1. CaC2-type YC2, substitutional N on the C site, 1 in every 16 substituted: DFT (LDA) (remark: doubtful: it includes the strain energy of another functional's geometry) substitutional energy -1.79 eV
2. Ag4Zn (C2/m), substitutional Au on the Ag site (next to 8 Ag and 4 Zn), 1 in every 28 substituted: DFT-PBEsol substitutional energy -0.28 eV
3. RbKAuSb (Amm2), substitutional Sn on the Sb site (10-fold site), 1 in every 8 substituted: DFT-HSE06 substitutional energy 1.39 eV
4. VZn3Ga3 (R-3m), substitutional Ni on the Zn site, 1 in every 12 substituted: DFT-r2SCAN substitutional energy -0.26 eV
5. Bi2Si3O9 (P63/m), substitutional Lu on the Bi site, 1 in every 4 substituted: SevenNet-0 (machine-learned potential) substitutional energy -5.70 eV
6. HfPd3 (Pm-3m), substitutional Zr on the Hf site, 1 in every 8 substituted: DFT-HSE06 substitutional energy 0.21 eV
7. MnCo3Al2 (P4/mmm), substitutional Ge on the Al site, 1 in every 8 substituted: DFT-PBEsol substitutional energy 0.55 eV
8. In5GaP5As (Cm), Se substituting for P (site 5 of 5), 1 in 15: DFT-HSE06 (remark: doubtful) substitutional energy 0.52 eV